First-principles data

compound	space group	system	method	remark	optimized spacing between layers 1 and 2, counted from the top surface [Å]	optimized spacing between layers 2 and 3, counted from the top surface [Å]	optimized spacing between layers 3 and 4, counted from the top surface [Å]
MoP	P-6m2, No. 187	isolated 1.13 nm thick (11-20) slab, 7-atomic-layer slab, ordered Cl adsorption on the top side at a coverage of 5.6 × 10¹⁴ atoms/cm²	DFT (r2SCAN)	magnetic here, unlike the bulk, perhaps spuriously	1.621	1.591	1.629
ScAl2	Fd-3m, No. 227	isolated 2.4 nm thick (111) slab, 21 atomic layers thick, Al surface and Sc subsurface layers on each side, 1.64 Å apart before relaxation	DFT (r2SCAN)	-	1.461	0.678	0.605